DFT results

crystal & space group & system & theory & remark & result & observed \\
\hline
GeSe & - & freestanding sheet & r²SCAN & doubtful & VBM depth below vacuum 6.31 eV & - \\
ordered Al$_{0.5}$Ga$_{0.5}$Sb & P3m1 & - & PET-OMat-S (machine-learned potential) & - & heat of formation -0.14 eV/atom & - \\
AlGaHgS$_4$ & I$\bar{4}$ & superlattice period 1 + 1 & GW (G₀W₀@PBEsol) & - & computed bandgap 2.91 eV & - \\
ordered In$_{0.5}$Al$_{0.5}$N & Pmn2$_1$ & - & GGA-PBE & - & cell volume per atom 13.1 Å3/atom & - \\
cubic BaTiO3 & Pm-3m & - & GLLB-SC & - & computed bandgap 3.75 eV & band gap = 3.41 eV (thermal gap from high-temperature equilibrium conductivity (above 600 C), conductivity minimum vs PO2) \\
Ag2In5Sn & P4mm & - & GGA-PBEsol & - & heat of formation 0.00 eV/atom & - \\
ceria (CeO2) & Fm-3m & - & GGA-PBEsol & - & unit-cell parameter a 5.405 angstrom; density ρ 7.241 g/cm3; mean nearest-neighbour distance 2.340 angstrom; average distance d$_{avg}$ from Ce to the 8 nearest atoms 2.340 angstrom & a = 5.41 Å (fluorite, X-ray diffraction), density = 7.2 g/cm³ (theoretical (fully dense)) \\
InTe & - & freestanding sheet & PBE+D3 & - & VBM depth below vacuum 5.46 eV & - \\
GeSnO4 & P21/m & - & RPBE & - & conduction-band effective mass 0.18 m_0 & - \\
MoS$_2$Se$_2$W & P$\bar{6}$m2 & superlattice period 2 + 2 & GFN1-xTB (tight binding) & - & cell volume per atom 18.2 Å3/atom & - \\
SeTeW & - & freestanding sheet & rev-vdW-DF2 & - & unit-cell parameter a 3.416 angstrom; mean nearest-neighbour distance 2.614 angstrom; out-of-plane distance between the outermost atoms 3.510 angstrom & - \\
SiTe$_2$ & - & freestanding sheet, bilayer, 0° twist, Te over deeper-lying Te & PBE+D3(BJ) & - & density of states within about 0.2 eV of the Fermi energy 0.471 states/eV per atom; bilayer E$_{bind}$ per unit area 0.395 J/m^2 & - \\